First-principles data

Sc migration along the hcp Ru (11-22)[1-100] symmetric tilt GB by DFT (PBEsol) (remark: the same calculation in r2SCAN missed its lab check) -> energy of the substitutional Sc above the most stable state of Sc there 0.00 eV, energy of the pair of substitutional Sc and a vacancy on Ru sites above the most stable state of Sc there 1.63 eV